Bi5Ru2O12 (space group C2/m) / r²SCAN / K0: 118 GPa
Au1 Co1 Ir2 La6 (space group R3, #146) / r²SCAN / K0: 33 GPa
Mg1 Sc1 Sn1 (space group I4/mmm, #139) / r²SCAN / K0: 65 GPa
RhCuGe (space group P4/nmm) / r²SCAN / K0: 187 GPa